Simulation summary

NbZrB4 in P6/mmm; r²SCAN; density 6.47 g/cm³; energy above competing phases -3 meV/atom; cohesive energy 7.04 eV/atom; states at Fermi level 0.23 per eV per atom
CrLi4Cl6F in F-43m; r2SCAN+U; density 2.03 g/cm³; energy above competing phases 47 meV/atom
Al3Hf2 in Fdd2; r²SCAN; density 8.12 g/cm³; energy above competing phases 20 meV/atom; cohesive energy 5.22 eV/atom; states at Fermi level 0.45 per eV per atom [experiment: density = 8.036 g/cm³ (X-ray)]
W2VB4 in Immm; r²SCAN; density 11.79 g/cm³; energy above competing phases 33 meV/atom; cohesive energy 6.99 eV/atom; states at Fermi level 0.30 per eV per atom
ordered Ga0.5Al0.5Sb in I-42d; r2SCAN+rVV10; density 4.90 g/cm³; energy above competing phases 3 meV/atom; cohesive energy 3.31 eV/atom
CuLa4 in I4/m; GGA-PBEsol; density 6.95 g/cm³; energy above competing phases 22 meV/atom; states at Fermi level 1.36 per eV per atom
In7Pt4La3 in C2/m; r²SCAN; density 10.24 g/cm³; energy above competing phases 10 meV/atom; cohesive energy 4.54 eV/atom; states at Fermi level 0.48 per eV per atom
rocksalt strontium sulfide in Fm-3m; r2SCAN+rVV10; density 3.65 g/cm³; energy above competing phases -387 meV/atom; cohesive energy 4.99 eV/atom [experiment: density = 3.643 g/cm³, cohesive energy = 910 kJ/mol (heats of formation)]
chalcopyrite zinc silicon arsenide in I-42d; r2SCAN+rVV10; density 4.76 g/cm³; energy above competing phases -112 meV/atom; cohesive energy 3.42 eV/atom [experiment: density = 4.7 g/cm³ (chalcopyrite)]
ordered YMg0.75Zn0.25 in P4/mmm; r²SCAN; density 3.88 g/cm³; energy above competing phases 5 meV/atom; cohesive energy 3.06 eV/atom; states at Fermi level 0.83 per eV per atom
HgMg2O3 in P-3m1; r²SCAN; density 7.55 g/cm³; energy above competing phases 138 meV/atom; cohesive energy 4.05 eV/atom
Zr2Zn3O7 in Cmc21; r²SCAN; density 5.93 g/cm³; energy above competing phases 116 meV/atom; cohesive energy 5.55 eV/atom